Calculated properties

We ran DFT (LDA) on a neutral C self-interstitial (Cᵢ) in tetragonal C1 Si7 in I4̄2m (32-atom cell, Si-rich) (remark: doubtful: it includes the strain energy of another functional's geometry) and found that its ΔEf is 1.92 eV. We ran DFT-r2SCAN on a (101̄1)-oriented slab of Li2 Na2 Pb1 Sb2 (about 8 Å thick (on the ordered crystal's own axes)) and found that its EA is 3.24 eV. We ran r2SCAN+SOC on the (101) surface of Ta4NbW5 in P4/mmm (9.4 Å film) and found that its average DOS within approximately ±0.2 eV of the Fermi level is 0.756 states/eV per atom. We ran r2SCAN+rVV10 on a Hf-for-Ti substitution (Hf_Ti) in cubic C1 Fe3 Ti1 in Pm3̄m (1 in 8) and found that its average DOS within approximately ±0.4 eV of the Fermi level is 0.536 states/eV per atom.